Calculated properties

Cu4 Sn1 Zn8 (C2/m), Cd_Zn center (14-fold site), 1/16 substitution by HSE06 -> electronic density of states near the Fermi level (within about 0.4 eV) 0.250 states/eV per atom
ordered PtSSe₀.₈Te₀.₂ (P3m1), neutral V_S center (site 5 of 5), 45 atoms per supercell by rev-vdW-DF2 -> electronic density of states near the Fermi level (within about 0.4 eV) 0.276 states/eV per atom
Nb3Zn (Pm-3n), neutral Zn-on-Nb antisite, 32-atom cell by r²SCAN -> electronic density of states near the Fermi level (within about 0.4 eV) 1.050 states/eV per atom
Fe3 Ni3 Pd2 Pt2 (P4mm), Ag_Pt center (next to 8 Ni and 4 Pt), dopant: Ag, 25% by GGA-PBEsol -> electronic density of states near the Fermi level (within about 0.4 eV) 1.042 states/eV per atom, electron spin polarization in an energy window around E_F -50.70 %, total magnetization of the cell 23.29 μ_B, largest local spin magnetic moment μ_spin 2.989 μ_B
Cr1 Ir3 La2 P4 (P-4m2) by HSE06 (remark: not the ground state) -> electronic density of states near the Fermi level (within about 0.4 eV) 0.257 states/eV per atom, electron spin polarization in an energy window around E_F -1.71 %, largest local spin magnetic moment μ_spin 3.308 μ_B
Ag1 Sb1 Sn2 (R-3m), Ge_Sn center, 1/14 substitution by r²SCAN+SOC -> electronic density of states near the Fermi level (within about 0.4 eV) 0.421 states/eV per atom
Cu1 Te4 Zr2 (Fd-3m) by r²SCAN -> electronic density of states near the Fermi level (within about 0.4 eV) 0.466 states/eV per atom
Cu2 Ni2 Pd1 Sc1 (Imm2) by HSE06 -> electronic density of states near the Fermi level (within about 0.4 eV) 0.327 states/eV per atom
Ta3B4 (Immm), Mo substituting for Ta (12-fold site), 1 in 15 by r²SCAN+D3(BJ) -> electronic density of states near the Fermi level (within about 0.4 eV) 0.269 states/eV per atom
Sn1 Zn2 Zr5 (Fmmm), neutral Zr_Zn center, 32 atoms per supercell by HSE06 -> electronic density of states near the Fermi level (within about 0.4 eV) 0.863 states/eV per atom
RhBi4 (C2/m), neutral Bi vacancy, 30-atom cell by r²SCAN+rVV10 -> electronic density of states near the Fermi level (within about 0.4 eV) 0.509 states/eV per atom
C2 Ge1 Si4 (Cm), As_Si center (site 5 of 8), 1/24 substitution by GFN1-xTB (tight binding) -> electronic density of states near the Fermi level (within about 0.4 eV) 0.196 states/eV per atom
YCu6Ga6 (C2/m) by r²SCAN+SOC -> electronic density of states near the Fermi level (within about 0.4 eV) 0.241 states/eV per atom
Y3Au2Al7 (R-3m), Li substituting for Au, 25% Li by HSE06 -> electronic density of states near the Fermi level (within about 0.4 eV) 0.295 states/eV per atom
ordered Zr₂Ga₀.₅Al₀.₅ (P4/mcc), neutral Zr_Al center, 24 atoms per supercell by r²SCAN -> electronic density of states near the Fermi level (within about 0.4 eV) 0.905 states/eV per atom
Ba1 In6 Pt4 (P-6m2) by r²SCAN -> electronic density of states near the Fermi level (within about 0.4 eV) 0.343 states/eV per atom
Ag1 Ba2 O3 (Immm), Pb_Ag center, dopant: Pb, 20% by r²SCAN -> electronic density of states near the Fermi level (within about 0.4 eV) 0.123 states/eV per atom
Al2 Y3 (P4/mbm) by sX-LDA -> electronic density of states near the Fermi level (within about 0.4 eV) 1.060 states/eV per atom
Mo8 P5 (Pm), C_P center (site 3 of 5), 1/10 substitution by HSE06 -> electronic density of states near the Fermi level (within about 0.4 eV) 0.419 states/eV per atom
TiSe₂ (titanium diselenide) (P6₃/mmc) by LDA -> electronic density of states near the Fermi level (within about 0.4 eV) 0.516 states/eV per atom
Hg1 In2 Te2 (P-1), neutral Teᵢ center, 30 atoms per supercell by GGA-PBEsol (remark: doubtful: a label or description may not fit the structure that was computed) -> electronic density of states near the Fermi level (within about 0.4 eV) 0.346 states/eV per atom
Ge1 Pd1 Ti1 (P-62m), Fe_Pd center, 1/9 substitution by HSE06 -> electronic density of states near the Fermi level (within about 0.4 eV) 0.361 states/eV per atom, electron spin polarization in an energy window around E_F -7.85 %, total magnetization of the cell 1.9 μ_B, largest local spin magnetic moment μ_spin 2.966 μ_B
Pt9Cu3B5 (P-62m), neutral Cu vacancy, 34-atom cell by r²SCAN -> electronic density of states near the Fermi level (within about 0.4 eV) 0.243 states/eV per atom
Al1 Au4 Pd1 (Amm2), Cd_Pd center, 1/6 substitution by HSE06 -> electronic density of states near the Fermi level (within about 0.4 eV) 0.286 states/eV per atom